Simulation summary

According to HSE06, substitutional Ce on the Zr site (Ce(Zr)) in orthorhombic lead zirconate (remark: this charge state isn't settled) has a Ce–O nearest-neighbour bond length for charge +4 of 2.08 Å, a Ce dopant offset from the lattice site at q = +4 of 0.12 Å, a Ce–O nearest-neighbour bond length for charge 0 of 2.15 Å, a Ce dopant offset from the lattice site at q = 0 of 0.01 Å, a Ce–O nearest-neighbour bond length for charge -1 of 2.25 Å and a Ce dopant offset from the lattice site at q = -1 of 0.06 Å.